Hf2VIr3 (R-3m), (11-23) slab | r2SCAN | surface formation energy 2.45 J m-2
MnFe14Al (Cmmm), (101) slab | r2SCAN | surface formation energy 2.48 J m-2